Computed values

Formula & Space group & Case & Theory & Remark & Result \\
\hline
monoclinic HfO2 & P2_1/c & lutetium-sulfur pair (Lu_Hf–S_O), charge -1, on the O site with 3 Hf at 2.04 to 2.14 Å & r2SCAN & such values missed their lab check, which had only other elements; the frozen core may make Hf's shifts 10 to 20% too large & initial-state Hf 4f binding-energy shift from the perfect crystal (one atom 2.7 Å from the defect's centre) -0.28 eV; initial-state Hf 4f binding-energy shift from the perfect crystal (one atom 2.8 Å from the defect's centre) -0.30 eV; initial-state Hf 4f binding-energy shift from the perfect crystal (one atom 4.0 Å from the defect's centre) -0.11 eV \\
non-crystalline In–Ga–Zn oxide with [In]:[Ga]:[Zn] = 3:1:2 & - & O atom (neighbours Ga at 1.90 Å (which has 4 O), Zn at 2.06 Å (4 O), In at 2.10 Å (6 O), In at 2.45 Å (6 O); 3.74 Å from the defect) at interstitial H (charge -1; as H on metal; nearest metals Zn at 1.7 Å, In at 1.8 Å, In at 2.8 Å, In at 2.8 Å and Ga at 3.4 Å) & LAK ΔSCF on r2SCAN geometries & not checked against measurements; a learned potential made the glass; usually not the lowest form at this charge; without the cell's charged background, about 0.2 eV higher per unit of positive charge & core-level O 1s binding-energy shift (relative to its element's mean in the defect-free film) -0.26 eV \\
Be-Zr codoped zincblende GaN with 4.17% and 4.17% of the cations replaced, respectively & - & stress-free, one quasi-random Ga44Be2Zr2N48 cell & PBEsol & not checked against measurements & energy relative to the wurtzite phase 22.9 meV per formula unit \\
Al(C5H5)Cl2* → Al(C5H5)Cl* + Cl* over Al/Ru-terminated RuAl(110) & - & - & optB88-vdW//rev-vdW-DF2 & the same calculation in rev-vdW-DF2 missed its lab check; the top lies below the separated reactants or products & energy of the transition state relative to the gas-phase reactant -3.03 eV \\
aqueous oxidation of the Si-Si bond of SiH(OH)-SiH2 in the ring SiH(OH)(SiH2)3 (a cluster model of amorphous silicon) by H2O2 & - & 3 further explicit waters, etchant at 1 mol/L, multistep oxidation & PBE0-D3(BJ)/SMD//B3LYP-D4 & this method missed its lab check; the change with temperature is unreliable & log10 of the Eyring rate per bond in s⁻¹ (80 °C, 1 mol/L of etchant) 1.4 \\
clean W(110) + 10.6 H/nm² & - & recoil ejection of H from the surface, kick along the outward normal to the H atom, which has 3 H-W bonds to the surface and is outermost, 0.85 nm² cell at 0 K, one trajectory after a recoil of 3.454 eV & r2SCAN molecular dynamics & - & magnetic moment within the H's atomic spheres (at 2.15 fs) 0.00 μB; magnetic moment within the H's atomic spheres (at 4.65 fs) 0.00 μB; magnetic moment within the H's atomic spheres (at 7.95 fs) 0.00 μB; magnetic moment within the H's atomic spheres (at 12.65 fs) 0.32 μB; magnetic moment within the H's atomic spheres (at 18.82 fs) 0.35 μB \\
HfZrO4 & Pc & aluminum-lanthanum pair (Al_Hf–La_Hf), polar orthorhombic phase, Hf and Zr in alternate (001) planes, charge -1, spin 1/2, about C1 symmetry, nucleus: Zr with 7 O at 2.02 to 2.28 Å, 2.28 Å from the atom with the most spin & DD-PBE0 on HSE06 geometries & this charge is never the stable one; the isotropic part lacks core polarization & axial ⁹¹Zr hyperfine coupling b (A∥ = a + 2b) 0.32 MHz \\
gas-phase protolysis ScCp2Cl + HBr → ScCp2Br + HCl & - & - & ωB97M-V//ωB97X-D3(BJ) & this method missed its lab check on transition metals' reaction enthalpies & reaction enthalpy at 298 K -5.6 kJ/mol; Gibbs energy of reaction at 100 °C and 1 bar -1.7 kJ/mol; Gibbs energy of reaction at 200 °C and 1 bar -0.5 kJ/mol; Gibbs energy of reaction at 300 °C and 1 bar 0.7 kJ/mol; Gibbs energy of reaction at 400 °C and 1 bar 1.9 kJ/mol \\
perovskite BaTiO3/BaSnO3 (110) superlattice & - & 1 and 1 cation planes in turn, stress-free, space group P4mm & DD-PBE0 on r2SCAN+rVV10 geometries & not checked against measurements & calculated band gap 4.41 eV \\
wurtzite GaN & P63mc & Cd on Ga's site next to Zn on Ga's site, net spin 1 μB at charge -1 and 0 μB at charge -2, in a metastable form at charge -2 & DD-r2SCAN & the pair isn't bound at some charges; such barriers missed their lab check, and real ones can be far lower & classical capture barrier from the configuration-coordinate curves (electron capture at charge -1) 1.13 eV; Marcus capture barrier (electron capture at charge -1) 1.67 eV; Marcus capture barrier (hole capture at charge -2) 0.66 eV \\
Re substituting for Ni in amorphous Ni50Zr50 & - & mean over sites & r2SCAN & a learned potential made the glass & Bader charge of Re -2.06 e; Bader volume of Re 25.8 Å³; magnetic moment of Re 0 μB; distance from Re to its nearest atom 2.55 Å \\
elementary step CH3CH2OH(ad) → CH3CHOH(ad) + H(ad) on acac-modified Rh(111) (ligand density 1.9 nm⁻²) & - & 1.57 nm² cell, acac: acetylacetonate & harmonic transition-state theory on optB88-vdW//rev-vdW-DF2 & the same calculation in rev-vdW-DF2 missed its lab check on clean surfaces' barriers; any barrier to entering the layer is left out & log10 of the reaction probability per collision from the gas (300 °C, if the layer doesn't block it) -3.3 \\
the reaction Ru(acac)3* → Ru(acac)2* + acac* on Ru(10-15) precovered with 5.9 Al per nm² & - & 1.69 nm² cell, acac: acetylacetonate & RPBE//rev-vdW-DF2 & a lower path, on which other bonds change too, may exist; the clean surface was searched harder than the layer; it binds differently on the clean surface & energy of the transition state less that on the clean surface, both relative to the gas 2.52 eV \\
isolated slab with 6 metal-atom layers built from bulk P21/c ZrO2 in the (001) orientation & - & 2×1 cell, bare, doped with 1 Mg for Zr and 1 O vacancy per 54 Å² cell, dopants in the outermost cation layer & r2SCAN on r2SCAN+rVV10 geometries & not checked against measurements & solution energy (taking up rock-salt MgO and giving off monoclinic ZrO2) 0.093 eV per Mg; change on doping in the vacuum-level step (face near the dopants minus far face) -0.57 eV \\
an N dangling bond (backed by three Ga) with Se in place of the N near the interface of SiO2 on the polar faces of GaN & - & 1.0 Å into the GaN from interface 2, the N face, (000-1), of GaN against SiO2 & HSE06 & one site in one model; not checked against measurements & passivation reaction energy (negative if exothermic) exchanging atoms with trigonal Se and N2 molecules (Fermi level at mid-gap of GaN) -0.94 eV \\
α-cristobalite SiO2(101) with 4.9 single silanols per nm² & - & band of the bend of OH bonded to Si (mixed with the Si-O stretch of OH bonded to Si; motion of the slab's own bonds; 5 modes per cell) at the reacting site after the step Zr-O-H* + HfCl4 → Zr-O-HfCl3* + HCl (earlier: ZrCl4 binds at O-H and loses Cl as HCl, then H2O replaces the grafted group's Cl with OH, releasing HCl (three times)), 1.6 nm² cell & rev-vdW-DF2 & not checked against measurements; the product may have lower forms & infrared intensity (per cell, field normal to the surface) 290 km/mol \\
gaseous Fe(cod) & - & name: (1,5-cyclooctadiene)iron & G0W0@ωB97X-D3(BJ)//ωB97X-D3(BJ) & not checked against measurements; spin-contaminated & binding energy of occupied level 19 (counted from the highest, with levels of like energy grouped) 13.5 eV; binding energy of occupied level 20 (counted from the highest, with levels of like energy grouped) 14.0 eV; binding energy of occupied level 21 (counted from the highest, with levels of like energy grouped) 14.4 eV; binding energy of occupied level 22 (counted from the highest, with levels of like energy grouped) 14.9 eV; binding energy of occupied level 23 (counted from the highest, with levels of like energy grouped) 15.0 eV; binding energy of occupied level 24 (counted from the highest, with levels of like energy grouped) 15.2 eV \\
S on O's site near the interface of amorphous HfO2 on monolayer MoS2 & - & 5.5 Å into the amorphous HfO2 from interface 2, at a site bonded to 3 Hf & HSE06+D3(BJ) & one site in one model; a metastable level; this method missed its lab check & transition level above valence band of monolayer MoS2 (+1/0) 1.14 eV; transition level below conduction band of monolayer MoS2 (+1/0) 0.98 eV; transition level above valence band of amorphous HfO2 (+1/0) 2.02 eV; transition level below conduction band of amorphous HfO2 (+1/0) 3.54 eV \\
bare anatase (101) face of TiO2 & - & band of the Mo-O stretch of O bonded to Mo and two Ti (mixed with the symmetric Mo-O stretch of O bonded to Mo and Ti; one mode per cell) at the reacting site after the step MoO2Cl* → MoO2* + Cl* (earlier: MoO2Cl2 dissociates at its bond to Cl), 1.2 nm² cell & rev-vdW-DF2 & not checked against measurements; the product may have lower forms; less sure, as it couples to atoms that were held & infrared intensity (per cell, field normal to the surface) 24 km/mol \\
initially clean Co(0001) after adsorption of 6.3 Cl atoms per nm² & - & 0.63 nm² cell & r2SCAN+rVV10 & - & mean Bader charge before the modification (surface Co bonded to 1 Cl of the added atoms) -0.02 e; mean Bader charge after the modification (surface Co bonded to 1 Cl of the added atoms) 0.16 e; mean length of the intact back bonds to Co before the modification (surface Co bonded to 1 Cl of the added atoms) 2.442 Å; mean length of the intact back bonds to Co after the modification (surface Co bonded to 1 Cl of the added atoms) 2.447 Å \\
Ta(CO)2 adsorbed on N-terminated ε-TaN(10-11) & - & - & RPBE//rev-vdW-DF2 & the same calculation in rev-vdW-DF2 missed its lab check & formation energy (against Ta(s), CH4(g), H2O(g) and H2(g)) 2.71 eV \\
initially bare α-Al2O3(0001), then modified (O replaced by 2 F: 5.1 per nm²) & - & recoil ejection of AlF from the surface, kick along the outward normal to the group AlF as a whole, which has 2 Al-O and 2 Al-F bonds to the surface and whose Al lies 1.15 Å below the highest atom, 1.37 nm² cell at 0 K, one trajectory after a recoil of 7.644 eV & r2SCAN molecular dynamics & may be off, as the trajectory didn't conserve energy well & gain in potential energy (at 9.29 fs) 1.39 eV; gain in potential energy (at 21.17 fs) 3.28 eV; gain in potential energy (at 35.74 fs) 4.52 eV; gain in potential energy (at 63.8 fs) 5.39 eV; gain in potential energy (at 102.75 fs) 5.96 eV; gain in potential energy (at 141.75 fs) 5.82 eV \\
wurtzite-type Al0.67Sc0.33N(0001) capacitor with Ti-terminated TiN(111) electrodes at zero bias & - & 8 cation planes thick, ordered alloy with zigzag chains of the rarer cation, rock-salt TiN strained to fit the film, abrupt single-domain model, with Ta in place of the metal of the electrode's first plane at its top interface, polarized toward the top interface, at the interface that the polarization points away from & r2SCAN+rVV10 & not checked against measurements; the electrode is strained by up to 5.6% & areal density of contacts from the film's N to the electrode's Ti 25.3 per nm²; shortest length of contacts from the film's N to the electrode's Ti 2.22 Å; mean length of contacts from the film's N to the electrode's Ti 2.29 Å; areal density of contacts from the film's Al to the electrode's Ti 14.5 per nm²; shortest length of contacts from the film's Al to the electrode's Ti 2.62 Å; mean length of contacts from the film's Al to the electrode's Ti 2.86 Å \\
non-crystalline In–Ga–Zn oxide with [In]:[Ga]:[Zn] = 10:1:1 & - & O atom (of a hydroxyl; neighbours In at 2.16 Å (which has 6 O), In at 2.22 Å (5 O), In at 2.46 Å (6 O); H at 0.970 Å; 0.97 Å from the defect) at interstitial H (charge +1; as a hydroxyl; nearest metals In at 2.5 Å, In at 2.6 Å, In at 2.6 Å, In at 2.8 Å and In at 3.1 Å), 1 eV broadening, energy scale calibrated to ZnO's measured peak & LAK with a full core hole on r2SCAN geometries & such values missed their lab check; a learned potential made the glass; includes a lasting rearrangement of the glass & onset of the O K-edge absorption (where the cross-section reaches 0.25 Mb) 533.21 eV; centroid of the O K-edge absorption (over 528 to 548 eV) 539.25 eV; peak energy of the O K-edge absorption (1st of 3 peaks) 535.3 eV; peak energy of the O K-edge absorption (2nd of 3 peaks) 540.1 eV; peak energy of the O K-edge absorption (3rd of 3 peaks) 541.8 eV \\
unfunctionalized NiAl(110) & - & ordered monolayer of the phosphonic acid C18H39O3P (R-PO(OH)2 → RPO3H* + ½ H2, R = octadecyl), 3.46 molecules per nm², 2 per cell & BEEF-vdW on rev-vdW-DF2 geometries & not checked against measurements & reaction energy per molecule (from the uncoated surface and the gas, negative if favourable) -2.97 eV; work function of the uncoated surface 4.90 eV \\
O_i near the interfaces of the ZrO2/SiO2/Si(001) stack & - & 1.5 Å into the amorphous SiO2 from interface 3, the second interface of SiO2 with ZrO2, bonded to 1 O + 1 Si at charge 0, bonded to 2 Si at charge -2 & HSE06 & one site in one model & net spin moment (charge state -2) 0.00 μB; length of the O atom's shortest bond, to Si (charge state -2) 1.604 Å; intrinsic atomic orbital (IAO) charge of the O atom (charge state -2) -0.91 e \\
non-crystalline In–Ga–Zn oxide with [In]:[Ga]:[Zn] = 4:1:1 & - & O atom (neighbours Zn at 1.96 Å (which has 4 O), In at 2.12 Å (5 O), In at 2.20 Å (6 O), In at 2.24 Å (5 O)), defect-free, quenched sample 5, rearranged to a lower form, 1 eV broadening, energy scale calibrated to ZnO's measured peak & r2SCAN with a full core hole & not checked against measurements; a learned potential made the glass & peak cross-section of the O K-edge absorption (1st of 2 peaks) 1.30 Mb; peak cross-section of the O K-edge absorption (2nd of 2 peaks) 0.61 Mb \\
zinc-blende GaP & F-43m & Cd on Ga's site next to interstitial H, in its lowest form at each charge & HSE06 & not checked against measurements & change in formation energy at a hydrostatic volume change of -1.5% (charge 0) 148 meV; change in formation energy at a hydrostatic volume change of +1.5% (charge 0) -145 meV; change in formation energy at +2% biaxial strain in the (001) plane in the most favourable orientation (charge 0) -242 meV; change in formation energy at -1% strain under uniaxial stress along [110] in the most favourable orientation (charge 0) 51 meV; change in formation energy at +1% strain under uniaxial stress along [110] in the most favourable orientation (charge 0) -64 meV \\
clean Ge(100)-p(2×2) (buckled dimers) + 3.1 HF/nm² & - & recoil ejection of F from the surface, kick along the outward normal to the F atom, which has 1 F-Ge bond to the surface and is outermost, 1.28 nm² cell at 0 K & r2SCAN molecular dynamics & this method missed its lab check on differences between elements' cohesive energies & threshold recoil energy 5.12 eV; ratio of the threshold recoil energy to the frozen-atom removal energy 1.06 \\
SiMe3(OMe) adsorbed on bare monoclinic ZrO2(-111) & - & coverage 0.75 per nm², intact & RPA@PBEsol//r2SCAN+rVV10 & not checked against measurements; at best metastable, as a reacted form is lower in r2SCAN+rVV10 & adsorption energy (negative if bound) -1.09 eV \\
gas-phase ligand exchange Cu(P(CH3)3)(acac) + AlCl3 → Cu(P(CH3)3)Cl + Al(acac)Cl2 & - & acac: acetylacetonate & transition-state theory with Eckart tunneling on PW6B95-D3(BJ)//ωB97X-D3(BJ) & not checked against measurements; in ωB97M-V at 300 °C it's limited by collisions, so only an upper bound; a lower saddle may exist; overstated, as the saddle lies below the reactants & log10 of the rate constant in cm³ molecule⁻¹ s⁻¹ (100 °C, high-pressure limit) -9.6; log10 of the rate constant in cm³ molecule⁻¹ s⁻¹ (200 °C, high-pressure limit) -9.6; log10 of the rate constant in cm³ molecule⁻¹ s⁻¹ (300 °C, high-pressure limit) -9.5; log10 of the rate constant in cm³ molecule⁻¹ s⁻¹ (400 °C, high-pressure limit) -9.5 \\
F-doped amorphous In-Zn-O (one F_O, In:Zn = 1:2) & - & at an O site originally bonded to In at 2.11 Å, In at 2.13 Å, In at 2.26 Å, In at 2.32 Å & DD-PBE0 & a learned potential made the glass; not checked against measurements; one site in one model; may include the glass's own relaxation; includes a lasting rearrangement of the glass & Fermi level, counted upwards from the conduction band minimum, at which the ion takes two electrons and parts into a neutral O vacancy and a distant ion (charge +1) 0.17 eV \\